Ga3SeS2 (space group C2/m) was studied in DFT (LDA), where its calculated band gap equals 0.99 eV.